First-principles data

Task: estimate the CHGNet 0.3.0 (machine-learned potential) result for MgSe (magnesium selenide) (P4₂/mnm) ((100)-plane biaxial strain: -0.8%).
Answer: energy relative to the unstrained structure -3.527 meV per atom and average of the two in-plane principal stresses (tension taken as positive) 0.340 GPa

Task: estimate the AM05 result for WAl (Fd-3m).
Answer: average DOS within approximately ±0.2 eV of the Fermi level 0.231 states/eV per atom and mean magnitude of the group velocity on the Fermi surface 4.401 10⁵ m/s